Simulation summary

We ran HSE06-D3(BJ) on r²SCAN+rVV10 geometries on H/h-BN (one atom on a free-standing monolayer with a single N vacancy) (binding site reached from the side opposite the upper one, the two sides of the relaxed defect differing) and found that its calculated gap between the filled and empty levels at Γ (in a periodic sheet of 71 atoms) is 4.95 eV.

When an isolated HF molecule on free-standing 1L h-BN with an 16-atom pyrene-type pore whose 10 rim atoms are each bonded to one H (permeation TS, relaxed defect asymmetric about the sheet plane, one side designated upper) is calculated with r²SCAN+rVV10, the calculated gap between the filled and empty levels at Γ (in a periodic sheet of 122 atoms) is 4.94 eV.